When Ru substituting for Si at the (113) twin boundary in C54 TiSi2 (one solute atom per 0.72 nm², with a the shortest axis and c the longest) is calculated with RPBE (remark: not checked against measurements), the E$_{seg}$,min (from a substitutional site in bulk TiSi$_2$, negative if bound) is -2.25 eV.
We ran r2SCAN meta-GGA on As substituting for Si at the coincidence interface of C54 TiSi$_2$(001) with N-terminated wurtzite AlN(000$\bar{1}$) (substituting on the most open Si site, one solute atom per 0.79 nm², matched at 4:9 surface cells, rotated by 0.1°, AlN strained by 2.5% and 1.9%, with a the shortest axis and c the longest) (remark: not checked against measurements; an idealized interface, with no sites tried inside the AlN) and found that its solute binding energy relative to a substitutional site in bulk TiSi$_2$, negative if bound is 0.14 eV.
When substitutional Ru on the Ti site at the coherent C54 TiSi$_2$(001)/O-terminated α-quartz SiO$_2$(0001) interface (substituting for Ti 1.3 Å from the interface plane, one solute atom per 0.59 nm², matched at 1:1 surface cells, rotated by 0.1°, SiO2 strained by -2.9% and -3.4%, with a the shortest axis and c the longest) is calculated with r2SCAN meta-GGA (remark: not checked against measurements; an idealized interface, with no sites tried inside the SiO2), the solute binding energy relative to a substitutional site in bulk TiSi$_2$, negative if bound is -0.43 eV.